First-principles data

Within r²SCAN, MgCdO2 in R-3m is found to have a net spin moment of 0.00 μB per atom. Ca$_{2}$CuAl$_{4}$Ge$_{2}$ in I4/mmm, #139 was studied in r²SCAN, where its net spin moment equals 0.00 μB per atom. ScNi$_{2}$In in Fm$\bar{3}$m, #225 was studied in r²SCAN, where its net spin moment equals 0.00 μB per atom. CaC4O4 in I41/amd was studied in r2SCAN+rVV10, where its net spin moment equals 0.00 μB per atom. Within r²SCAN, ZrRhGa in P$\bar{6}$2m, #189 is found to have a net spin moment of 0.00 μB per atom. Within r²SCAN, Cd$_{2}$Ge$_{2}$AsP$_{3}$ in C2, #5 is found to have a net spin moment of 0.00 μB per atom. Within r²SCAN, SrZnO$_{2}$ in Pnma, #62 is found to have a net spin moment of 0.00 μB per atom. Zr$_{6}$C$_{5}$ in C2/m, #12 was studied in r²SCAN, where its net spin moment equals 0.00 μB per atom. Within r²SCAN, Ta$_{5}$Si$_{3}$N in P6$_{3}$/mcm, #193 is found to have a net spin moment of 0.00 μB per atom. CuGa$_{3}$As$_{2}$Te$_{2}$ in P$\bar{4}$m2, #115 was studied in r²SCAN, where its net spin moment equals 0.00 μB per atom. Sr$_{2}$PdSn$_{6}$ in Cmce, #64 was studied in r²SCAN, where its net spin moment equals 0.00 μB per atom. BiTe in P-3m1 was studied in r2SCAN+rVV10, where its net spin moment equals 0.00 μB per atom. Within r2SCAN+rVV10, VB in Pnma, #62 is found to have a net spin moment of 0.00 μB per atom. Within r2SCAN+rVV10, In$_{2}$SbP in I$\bar{4}$2d, #122 is found to have a net spin moment of 0.00 μB per atom. PaAu3 in Fm-3m was studied in r²SCAN, where its net spin moment equals 0.19 μB per atom. Within r2SCAN+rVV10, MnN in F$\bar{4}$3m, #216 is found to have a net spin moment of 0.00 μB per atom. Within r²SCAN, orthorhombic NiGe is found to have a net spin moment of 0.00 μB per atom. Zr$_{2}$MoPd in P4/mmm, #123 was studied in r²SCAN, where its net spin moment equals 0.00 μB per atom. Within r²SCAN, Mg3ZnTe4 in P-43m is found to have a net spin moment of 0.00 μB per atom. Within r²SCAN, La$_{2}$Au$_{2}$Ge$_{3}$ in Cmcm, #63 is found to have a net spin moment of 0.00 μB per atom. Pd13Au3 in Amm2 was studied in r²SCAN, where its net spin moment equals 0.25 μB per atom. orthorhombic ZnSnN$_{2}$ in Pna2$_{1}$, #33 was studied in r²SCAN, where its net spin moment equals 0.00 μB per atom. BaTa$_{2}$Nb$_{2}$O$_{6}$ in P4/mmm, #123 was studied in r²SCAN, where its net spin moment equals 0.00 μB per atom. Within r²SCAN, HfTi$_{2}$N$_{2}$ in Immm, #71 is found to have a net spin moment of 0.00 μB per atom.